Calculated properties

1. AlCu (space group No. 123), (001) in-plane biaxial strain of +0.75%: vdW-DF-cx minimum optical phonon frequency ω_min at the Γ point (imaginary modes negative) 236.7 cm-1